Calculated properties

Ba2Ti6O11N2 in Cm by r2SCAN (remark: signs depend on the cell's orientation) → piezoelectric coefficient d11 0.8 pC/N, piezoelectric coefficient d12 0.3 pC/N, piezoelectric coefficient d13 -1.2 pC/N, piezoelectric coefficient d15 3.6 pC/N, piezoelectric coefficient d24 7.2 pC/N, piezoelectric coefficient d26 -0.3 pC/N